First-principles data

Ba4Mn2S4I5 (space group C2, No. 5) was studied in r²SCAN+rVV10, where its V/N equals 32.8 Å³/atom.
Ba6AgBi2I3 (space group C2/m) was studied in r²SCAN+rVV10, where its V/N equals 44.5 Å³/atom.
Within r²SCAN, RbOsV2O8 (space group P-1, No. 2) is found to have a V/N of 16.7 Å³/atom.
CsKBiF6 (space group P-31c, No. 163) was studied in r²SCAN, where its V/N equals 24.3 Å³/atom.